DFT results

Ta2VRh9 (P4/mmm) by r²SCAN -> reflectivity (450 nm) 65 %, reflectivity (550 nm) 66 %, reflectivity (633 nm) 65 %, reflectivity (650 nm) 65 %
B2Os (P6_3/mmc, no. 194) by r²SCAN -> reflectivity (450 nm) 49 %, reflectivity (550 nm) 47 %, reflectivity (633 nm) 42 %, reflectivity (650 nm) 41 %
ordered Ta0.75Nb0.25 (Fm-3m, no. 225) by r²SCAN -> reflectivity (450 nm) 45 %, reflectivity (550 nm) 39 %, reflectivity (633 nm) 50 %, reflectivity (650 nm) 55 %
ordered YSe0.25S0.75 (P6_3/mmc, no. 194) by r²SCAN -> reflectivity (450 nm) 41 %, reflectivity (550 nm) 74 %, reflectivity (633 nm) 79 %, reflectivity (650 nm) 80 %
C2HfTa (R-3m, no. 166) by r²SCAN -> reflectivity (450 nm) 30 %, reflectivity (550 nm) 24 %, reflectivity (633 nm) 32 %, reflectivity (650 nm) 36 %
LaPd2SbSn (P4/nmm, no. 129) by r²SCAN -> reflectivity (450 nm) 40 %, reflectivity (550 nm) 46 %, reflectivity (633 nm) 49 %, reflectivity (650 nm) 48 %
Ba2Ge4Pd3Rh (P-4m2, no. 115) by r²SCAN -> reflectivity (450 nm) 41 %, reflectivity (550 nm) 55 %, reflectivity (633 nm) 61 %, reflectivity (650 nm) 62 %
RhSr4Zn3 (Pmm2, no. 25) by r²SCAN -> reflectivity (450 nm) 50 %, reflectivity (550 nm) 57 %, reflectivity (633 nm) 57 %, reflectivity (650 nm) 58 %
B4MoTi3 (Pm, no. 6) by r²SCAN -> reflectivity (450 nm) 48 %, reflectivity (550 nm) 50 %, reflectivity (633 nm) 52 %, reflectivity (650 nm) 52 %
Au6La2Zn (P-3m1, no. 164) by r²SCAN -> reflectivity (450 nm) 53 %, reflectivity (550 nm) 63 %, reflectivity (633 nm) 64 %, reflectivity (650 nm) 64 %
NiRh2Y4 (R-3m, no. 166) by r²SCAN -> reflectivity (450 nm) 38 %, reflectivity (550 nm) 49 %, reflectivity (633 nm) 54 %, reflectivity (650 nm) 54 %
Sn6PTe3S2 (C2/m) by r2SCAN+rVV10 -> reflectivity (450 nm) 67 %, reflectivity (550 nm) 68 %, reflectivity (633 nm) 69 %, reflectivity (650 nm) 68 %
CaIn2Pd5 (I4/mmm, no. 139) by r²SCAN -> reflectivity (450 nm) 48 %, reflectivity (550 nm) 54 %, reflectivity (633 nm) 60 %, reflectivity (650 nm) 61 %
IrMn4Nb (F-43m, no. 216) by r²SCAN -> reflectivity (450 nm) 56 %, reflectivity (550 nm) 59 %, reflectivity (633 nm) 62 %, reflectivity (650 nm) 62 %
IrRu3V2 (P2/m, no. 10) by r²SCAN -> reflectivity (450 nm) 67 %, reflectivity (550 nm) 69 %, reflectivity (633 nm) 66 %, reflectivity (650 nm) 66 %
B2InRh5Zr2 (P4/mbm, no. 127) by r²SCAN -> reflectivity (450 nm) 47 %, reflectivity (550 nm) 48 %, reflectivity (633 nm) 54 %, reflectivity (650 nm) 55 %